crystal  system  theory  remark  result
otherwise hydrogen-terminated 4H-SiC(0001) surface with steps one bilayer high  reaction SiH4(g) → SiH3* + H* (dissociative adsorption; SiH3 goes to the C atom and H to the Si atom) at an atom of a step's edge and the lower terrace's nearest (bare C and bare Si), 2.62 nm² cell  HSE06-D3(BJ)//r2SCAN+rVV10  r2SCAN+rVV10 missed its lab check on barriers  activation barrier relative to the adsorbed state 0.11 eV; transition-state energy relative to the separated reactants -0.22 eV; reverse reaction barrier 3.46 eV; overall activation energy, largest rise from any state to a later one 0.11 eV
the gas-phase dissociation SiH3 → SiH2 + H  -  B2GP-PLYP-D3(BJ)//ωB97X-D3(BJ)  not checked against measurements  bond dissociation energy at 0 K 2.95 eV